r2SCAN gives Sc3MgNi in P2_1/m a mean Sc Bader volume of 17.6 Å^3, a mean Mg Bader volume of 30.8 Å^3 and a mean Ni Bader volume of 25.0 Å^3.
r2SCAN predicts that Pb8Te in I4/mmm has a mean Pb Bader volume of 30.6 Å^3 and a mean Te Bader volume of 36.0 Å^3.
r2SCAN+rVV10 gives La5Sn2N2 in P4/mmm a mean La Bader volume of 24.2 Å^3, a mean Sn Bader volume of 47.2 Å^3 and a mean N Bader volume of 17.8 Å^3.
r2SCAN gives Zr4CoRh3 in Pm a mean Zr Bader volume of 14.1 Å^3, a mean Co Bader volume of 18.2 Å^3 and a mean Rh Bader volume of 22.3 Å^3.